DFT results

Formula; Case; Theory; Remark; Mean ICOHP of the intact back bonds to Ga, In, Zn before the modification (surface O bonded to 1 H of the added atoms) [eV]; Mean ICOHP of the intact back bonds to Ga, In, Zn after the modification (surface O bonded to 1 H of the added atoms) [eV]
rearranged configuration of a-InGaZnO4 with surface OH after HF adsorption at 6.9 molecules/nm²; cell area 1.16 nm²; r2SCAN+rVV10; "a rebuilt layer, which a real surface needn't reach; from a provisional projection; one patch of a glass that a learned potential made"; -4.24; -3.40